Calculated properties

When BaCuSeF in P4/nmm is calculated with LDA, the volume is 18.9 Å3/atom.